First-principles data

- TaSe2H [#160]: LAK mean electron mass 0.57 electron masses